1. amorphous InGaZnO4 of low density (4.75 g/cm³), O atom (bonded to 2 Ga and 1 Zn; 3.24 Å from the defect) at interstitial H (charge +1; as a hydroxyl; nearest metals Zn at 2.6 Å, In at 2.6 Å, In at 2.7 Å, Ga at 3.3 Å and Ga at 3.6 Å): r2SCAN meta-GGA (remark: such values missed their lab check; a learned potential made the glass; includes a lasting rearrangement of the glass) nuclear quadrupole coupling constant C_Q of ¹⁷O 5.88 MHz, ηQ 0.17